Computed values

Crystal & System & Theory & Remark & Result \\
\hline
CCHCHCHCHCC(ads) on Mo(110) & - & r2SCAN+rVV10//rev-vdW-DF2 & the same calculation in rev-vdW-DF2 missed its lab check & formation energy (against CH4(g) and H2(g)) 6.03 eV \\
PF2 adsorbed on Al/Co-terminated CoAl(110) & - & r2SCAN+rVV10//rev-vdW-DF2 & the same calculation in rev-vdW-DF2 missed its lab check; the slab's lower magnetic state isn't used & formation energy (against HF(g), PH3(g) and H2(g)) -3.22 eV \\
CH3N(CH)CH3 adsorbed on Rh(111) & - & rev-vdW-DF2 & this method missed its lab check & formation energy (against CH4(g), NH3(g) and H2(g)) 1.97 eV \\
O-site Cl dopant in amorphous InGaZnO (In/Ga/Zn = 3/2/1) & mean over sites, Fermi level at the conduction band minimum, against ½Cl$_{2}$ and ½O$_{2}$ & HISS & a learned potential made the glass; not checked against measurements & formation energy (charge +1) 2.10 eV \\
CH2C(O)CHC(CH2)O adsorbed on Ni/Si-terminated NiSi(010) (axes b < a < c) & - & rev-vdW-DF2 & this method missed its lab check & formation energy (against CH4(g), H2O(g) and H2(g)) 3.46 eV \\
star-C4 adsorbed on Al-terminated θ-CuAl2(001) & star-C4: three bare carbon atoms around a fourth & RPBE//rev-vdW-DF2 & the same calculation in rev-vdW-DF2 missed its lab check; the surface itself rearranges & formation energy (against CH4(g) and H2(g)) 9.57 eV \\
CH$_{3}$CH(CH$_{2}$)NCHCNC(CH$_{2}$)CH$_{2}$* on the Ni-terminated δ-Ni$_{2}$Si(100) surface (axes b < a < c) & - & RPBE//rev-vdW-DF2 & the same calculation in rev-vdW-DF2 missed its lab check & formation energy (against CH4(g), NH3(g) and H2(g)) 11.90 eV \\
adsorbed CH on Al-terminated Al$_{3}$Ti(110) & - & rev-vdW-DF2 & this method missed its lab check & formation energy (against CH4(g) and H2(g)) 1.20 eV \\
N on O's site in amorphous In-Ga-Zn oxide (In:Ga:Zn = 2:2:1) & at an O site originally bonded to Ga at 1.89 Å, In at 2.08 Å, In at 2.09 Å, Fermi level at the conduction band minimum, against ½N2 and ½O2 & DD-PBE0 & a learned potential made the glass; not checked against measurements, and a related check on crystals missed; one site in one model & formation energy (charge +1) 4.98 eV; formation energy (charge -1) 3.01 eV \\
H_i near the Al$_{2}$O$_{3}$/GaN(0001) interface & 3.5 Å into the GaN from interface 2, the N face, (000-1), of GaN against Al2O3, bonded to 1 N at charge +1, bonded to 3 Ga at charge -1, Fermi level at the VBM of GaN, against H2 molecules & DFT-HSE06 & one site in one model; the H stays a proton, with its electrons on the stack's own atoms; not checked against measurements & formation energy (charge 0) 2.84 eV \\
interstitial O in amorphous InGaZnO4 (cooled at 270 K/ps) & at a site where it rests at charge 0 as a peroxide ion, with O bonded to In at 2.16 Å, In at 2.19 Å, Zn at 2.37 Å, and O bonded to Zn at 1.96 Å, Zn at 2.06 Å, Fermi level at the conduction band minimum, against ½O2 & HISS & a learned potential made the glass; not checked against measurements, and a related check on crystals missed; a single hole may be bound too weakly; one site in one model; a lower form of another sort isn't counted & formation energy (charge -1) 0.13 eV \\
cyclo[C(C(C)$_{2}$)CHCHC(CH$_{2}$)CHCH](ads) on Ru(0001) & - & RPBE//rev-vdW-DF2 & the same calculation in rev-vdW-DF2 missed its lab check & formation energy (against CH4(g) and H2(g)) 12.87 eV \\
adsorbed SiHCl on Si-terminated NiSi$_{2}$(111) & - & rev-vdW-DF2 & this method missed its lab check & formation energy (against SiH4(g), HCl(g) and H2(g)) -1.17 eV \\
IrCl2/IrAl(110) with mixed Al/Ir termination & - & rev-vdW-DF2 & this method missed its lab check & formation energy (against Ir(s), HCl(g) and H2(g)) -0.91 eV \\
atomic O adsorbed on Co/Si-terminated CoSi(100) precovered with 15.4 Si per nm² & 1.17 nm² cell & optB88-vdW//rev-vdW-DF2 & the same calculation in rev-vdW-DF2 missed its lab check on clean surfaces & formation energy (against H2O(g) and H2(g)) -1.51 eV; change in adsorption energy from the clean surface (positive if weaker) -0.93 eV \\
IrOCp adsorbed on Ir(111) & - & RPBE//rev-vdW-DF2 & the same calculation in rev-vdW-DF2 missed its lab check & formation energy (against Ir(s), CH4(g), H2O(g) and H2(g)) 7.54 eV \\